Computed values

Task: estimate the Ziman's formula (on r2SCAN's electron-phonon coupling, with PBEsol's spin-orbit correction) result for ZrPd2Pt in P4/mmm (spin-orbit: if heavy).
Answer: (1/ρ)(dρ/dT) of the phonon-limited resistivity at 300 K in r2SCAN with any SOC correction 0.358 % per K

Task: estimate the Ziman's formula (on r2SCAN's electron-phonon coupling, with PBEsol's spin-orbit correction) result for YbMg5Pd in Cmcm (spin-orbit: if heavy).
Answer: (1/ρ)(dρ/dT) of the phonon-limited resistivity at 300 K in r2SCAN with any SOC correction 0.364 % per K

Q: What does Ziman's formula (on r2SCAN's electron-phonon coupling, with PBEsol's spin-orbit correction) give for La2ThH6 in I4/mmm?
A: The (1/ρ)(dρ/dT) of the phonon-limited resistivity at 300 K in r2SCAN with any SOC correction is 0.399 % per K.

Q: What does Ziman's formula (on r2SCAN's electron-phonon coupling, with PBEsol's spin-orbit correction) give for Hf2ZnSi2As2 in P-4m2 (spin-orbit: if heavy)?
A: The (1/ρ)(dρ/dT) of the phonon-limited resistivity at 300 K in r2SCAN with any SOC correction is 0.396 % per K.

Task: estimate the Ziman's formula (on r2SCAN's electron-phonon coupling, with PBEsol's spin-orbit correction) result for Hf2ZrN in Cmmm.
Answer: (1/ρ)(dρ/dT) of the phonon-limited resistivity at 300 K in r2SCAN with any SOC correction 0.391 % per K

Q: What does Ziman's formula (on r2SCAN's electron-phonon coupling, with PBEsol's spin-orbit correction) give for ScIr2In in Fm-3m (spin-orbit: if heavy)?
A: The (1/ρ)(dρ/dT) of the phonon-limited resistivity at 300 K in r2SCAN with any SOC correction is 0.356 % per K.

Q: What does Ziman's formula (on r2SCAN's electron-phonon coupling, with PBEsol's spin-orbit correction) give for TaMoCN in P3m1 (spin-orbit: if heavy)?
A: The (1/ρ)(dρ/dT) of the phonon-limited resistivity at 300 K in r2SCAN with any SOC correction is 0.478 % per K.

Task: estimate the Ziman's formula (on r2SCAN's electron-phonon coupling, with PBEsol's spin-orbit correction) result for TiW7 in Im-3m.
Answer: (1/ρ)(dρ/dT) of the phonon-limited resistivity at 300 K in r2SCAN with any SOC correction 0.375 % per K

Task: estimate the Ziman's formula (on r2SCAN's electron-phonon coupling, with PBEsol's spin-orbit correction) result for Zr4P3Te2 in P-3m1 (spin-orbit: if heavy).
Answer: (1/ρ)(dρ/dT) of the phonon-limited resistivity at 300 K in r2SCAN with any SOC correction 0.363 % per K

Task: estimate the Ziman's formula (on r2SCAN's electron-phonon coupling, with PBEsol's spin-orbit correction) result for Pt3Zn2Te in I4/mmm (spin-orbit: if heavy).
Answer: (1/ρ)(dρ/dT) of the phonon-limited resistivity at 300 K in r2SCAN with any SOC correction 0.344 % per K

Task: estimate the Ziman's formula (on r2SCAN's electron-phonon coupling, with PBEsol's spin-orbit correction) result for ε-TaN in P-62m (spin-orbit: if heavy).
Answer: (1/ρ)(dρ/dT) of the phonon-limited resistivity at 300 K in r2SCAN with any SOC correction 0.438 % per K

Q: What does Ziman's formula (on r2SCAN's electron-phonon coupling, with PBEsol's spin-orbit correction) give for Hf4Ru3CuSb4 in P-43m (spin-orbit: if heavy)?
A: The (1/ρ)(dρ/dT) of the phonon-limited resistivity at 300 K in r2SCAN with any SOC correction is 0.363 % per K.

Task: estimate the Ziman's formula (on r2SCAN's electron-phonon coupling, with PBEsol's spin-orbit correction) result for Pt3TeSe3 in R3m (spin-orbit: if heavy).
Answer: (1/ρ)(dρ/dT) of the phonon-limited resistivity at 300 K in r2SCAN with any SOC correction 0.355 % per K

Q: What does Ziman's formula (on r2SCAN's electron-phonon coupling, with PBEsol's spin-orbit correction) give for ordered NiSb0.5As0.5 in P-6m2 (spin-orbit: if heavy)?
A: The (1/ρ)(dρ/dT) of the phonon-limited resistivity at 300 K in r2SCAN with any SOC correction is 0.352 % per K.

Q: What does Ziman's formula (on r2SCAN's electron-phonon coupling, with PBEsol's spin-orbit correction) give for Sc5AsTe5 in C2/m?
A: The (1/ρ)(dρ/dT) of the phonon-limited resistivity at 300 K in r2SCAN with any SOC correction is 0.362 % per K.

Q: What does Ziman's formula (on r2SCAN's electron-phonon coupling, with PBEsol's spin-orbit correction) give for Pt3B2 in R-3c (spin-orbit: if heavy)?
A: The (1/ρ)(dρ/dT) of the phonon-limited resistivity at 300 K in r2SCAN with any SOC correction is 0.380 % per K.

Q: What does Ziman's formula (on r2SCAN's electron-phonon coupling, with PBEsol's spin-orbit correction) give for ScHf2N3 in I4/mmm (spin-orbit: if heavy)?
A: The (1/ρ)(dρ/dT) of the phonon-limited resistivity at 300 K in r2SCAN with any SOC correction is 0.445 % per K.

Q: What does Ziman's formula (on r2SCAN's electron-phonon coupling, with PBEsol's spin-orbit correction) give for TaPt2 in Immm (spin-orbit: if heavy)?
A: The (1/ρ)(dρ/dT) of the phonon-limited resistivity at 300 K in r2SCAN with any SOC correction is 0.350 % per K.

Task: estimate the Ziman's formula (on r2SCAN's electron-phonon coupling, with PBEsol's spin-orbit correction) result for Y5Bi4S in R-3m (spin-orbit: if heavy).
Answer: (1/ρ)(dρ/dT) of the phonon-limited resistivity at 300 K in r2SCAN with any SOC correction 0.351 % per K

Q: What does Ziman's formula (on r2SCAN's electron-phonon coupling, with PBEsol's spin-orbit correction) give for Y3Te4 in R-3m (spin-orbit: if heavy)?
A: The (1/ρ)(dρ/dT) of the phonon-limited resistivity at 300 K in r2SCAN with any SOC correction is 0.343 % per K.

Q: What does Ziman's formula (on r2SCAN's electron-phonon coupling, with PBEsol's spin-orbit correction) give for Ta3W4B2 in Cmmm (spin-orbit: if heavy)?
A: The (1/ρ)(dρ/dT) of the phonon-limited resistivity at 300 K in r2SCAN with any SOC correction is 0.390 % per K.

Task: estimate the Ziman's formula (on r2SCAN's electron-phonon coupling, with PBEsol's spin-orbit correction) result for LaInSb2 in P2_1/m (spin-orbit: if heavy).
Answer: (1/ρ)(dρ/dT) of the phonon-limited resistivity at 300 K in r2SCAN with any SOC correction 0.341 % per K

Task: estimate the Ziman's formula (on r2SCAN's electron-phonon coupling, with PBEsol's spin-orbit correction) result for Y3BiTe2 in Immm.
Answer: (1/ρ)(dρ/dT) of the phonon-limited resistivity at 300 K in r2SCAN with any SOC correction 0.345 % per K

Task: estimate the Ziman's formula (on r2SCAN's electron-phonon coupling, with PBEsol's spin-orbit correction) result for TaSiTe in P4/nmm (spin-orbit: if heavy).
Answer: (1/ρ)(dρ/dT) of the phonon-limited resistivity at 300 K in r2SCAN with any SOC correction 0.366 % per K